Computed values

* hexagonal BN, vacancy–C defect pair (V_B–C_B), at the measured lattice, charge -1, spin 1/2, about Cs symmetry, nucleus: N with 2 B at 1.38 to 1.40 Å, 2.52 Å from the atom with the most spin: DD-PBE0 on HSE06 geometries ¹⁴N Fermi contact hyperfine constant 98.1 MHz, dipolar hyperfine coupling T of ¹⁴N (A∥ = A_iso + 2T) 21.4 MHz, ¹⁴N nuclear quadrupole coupling constant -0.84 MHz, integrated spin magnetization in the atom's Voronoi volume 0.434 electrons